First-principles data

O_i near the a-Al2O3/a-InGaZn4O7 interface, 4.3 Å into the amorphous InGaZn4O7 from interface 1, bonded to 1 Ga + 1 In + 2 Zn at charge 0, bonded to 2 Al + 1 In + 1 Zn at charge -2 by HISS (remark: one site in one model; shallow levels aren't counted; includes a wider rearrangement of the stack; the defect moves or rebonds away from this site; its depth differs with its charge) => energetically favored charge state with the Fermi level at the top of the valence band of amorphous InGaZn4O7 0.00 e, stable charge q with the Fermi energy at the amorphous InGaZn4O7 conduction-band edge -2 e